DFT results

| crystal | symmetry | functional | mean density of states in a window of roughly ±0.4 eV centred on EF [states/eV per atom] | isotropic shear modulus μ (Hill approximation) [GPa] | Young's modulus E in the Hill approximation [GPa] | maximum phonon frequency at Γ (simulation cell) [cm-1] | mixing energy relative to TaNi₂Al₃ and TaNi₂Ge₃ in the P4/mmm structure [meV per atom] | VRH Poisson's ratio |
|---|---|---|---|---|---|---|---|---|
| Ta₂Ni₄Al₅Ge | I4/mmm | GGA-PBEsol | 0.353 | 77.83 | 202.8 | 339.4 | -0.202 | 0.303 |